Formula & Space group & Method & Result \\
\hline
FeRuTe4 & P2/m, #10 & DFT-r2SCAN & Fe root mean square displacement (1D RMSD) at 298 K 0.062 Å; Ru root mean square displacement (1D RMSD) at 298 K 0.057 Å; Te root mean square displacement (1D RMSD) at 298 K 0.063 Å \\
Be$_2$GeSiAs$_4$ & I$\bar{4}$ & DFT-r2SCAN & Be root mean square displacement (1D RMSD) at 298 K 0.092 Å; Ge root mean square displacement (1D RMSD) at 298 K 0.079 Å; Si root mean square displacement (1D RMSD) at 298 K 0.078 Å; As root mean square displacement (1D RMSD) at 298 K 0.077 Å \\
NaCuC$_2$ & P4/mmm & DFT-r2SCAN & Na root mean square displacement (1D RMSD) at 298 K 0.166 Å; Cu root mean square displacement (1D RMSD) at 298 K 0.146 Å; C root mean square displacement (1D RMSD) at 298 K 0.126 Å \\
Cd$_2$P$_3$Cl & C2/c & DFT-r2SCAN & Cd root mean square displacement (1D RMSD) at 298 K 0.131 Å; P root mean square displacement (1D RMSD) at 298 K 0.094 Å; Cl root mean square displacement (1D RMSD) at 298 K 0.156 Å \\